DFT results

| formula | symmetry | system | method | result | expt. |
|---|---|---|---|---|---|
| Mn5Ge | Cmmm | - | DFT (r2SCAN) | density 6.90 g/cm³; energy above competing phases 23 meV/atom; cohesive energy 3.42 eV/atom; states at Fermi level 0.66 per eV per atom | - |
| Pd₅Si₂F₂ | P1 | - | DFT (r2SCAN) | density 7.25 g/cm³; energy above competing phases 99 meV/atom; cohesive energy 4.76 eV/atom; states at Fermi level 0.27 per eV per atom | - |
| RuCu₂O₃ | P-1 | - | DFT (r2SCAN) | density 6.72 g/cm³; energy above competing phases 78 meV/atom; cohesive energy 4.54 eV/atom | - |
| FeK₄Te₃ | P2₁3 | - | DFT (r2SCAN) | density 3.18 g/cm³; energy above competing phases 39 meV/atom; cohesive energy 2.82 eV/atom | - |
| MoBi₂O₅ | Pc | - | r2SCAN+rVV10 | density 8.12 g/cm³; energy above competing phases 62 meV/atom; cohesive energy 4.83 eV/atom; states at Fermi level 0.03 per eV per atom | - |
| AlPt₄Y | P4/mmm | treated as non-magnetic | DFT (r2SCAN) | density 15.27 g/cm³; cohesive energy 6.19 eV/atom; states at Fermi level 0.201 per eV per atom | - |
| MoNbSr₂O₆ | P4/mcc | - | DFT (r2SCAN) | density 5.90 g/cm³; energy above competing phases 5 meV/atom; cohesive energy 6.18 eV/atom | - |
| FeY₂S₄ | Pbam | - | r2SCAN+rVV10 | density 4.16 g/cm³; energy above competing phases 99 meV/atom; cohesive energy 5.49 eV/atom | - |
| ScBi₃O₆ | R-3 | - | DFT (r2SCAN) | density 7.95 g/cm³; energy above competing phases 59 meV/atom; cohesive energy 4.66 eV/atom | - |
| SiP2N4S | Pnma | - | r2SCAN+rVV10 | density 3.46 g/cm³; energy above competing phases 191 meV/atom; cohesive energy 4.76 eV/atom | - |
| Ta₄Si | P4₂/m | - | DFT (r2SCAN) | density 14.77 g/cm³; energy above competing phases 131 meV/atom; cohesive energy 7.56 eV/atom; states at Fermi level 1.02 per eV per atom | - |
| Co₃Bi₄IO₁₄ | Cm | - | r2SCAN+U | density 7.90 g/cm³; energy above competing phases 87 meV/atom | - |
| Ga₂N | C222₁ | - | DFT (r2SCAN) | density 6.02 g/cm³; energy above competing phases 31 meV/atom; cohesive energy 3.89 eV/atom; states at Fermi level 0.08 per eV per atom | - |
| VBaC | P4mm | - | DFT (r2SCAN) | density 4.14 g/cm³; cohesive energy 5.11 eV/atom; states at Fermi level 0.527 per eV per atom | - |
| manganese sulfite (MnSO₃) | R-3 | - | r2SCAN+U | density 3.46 g/cm³; energy above competing phases 89 meV/atom | MnSO3 (phase not stated): density 4 g/cm³ (298 K) |
| CaNF | C2/m | - | DFT (r2SCAN) | density 2.85 g/cm³; energy above competing phases 93 meV/atom; cohesive energy 4.94 eV/atom | - |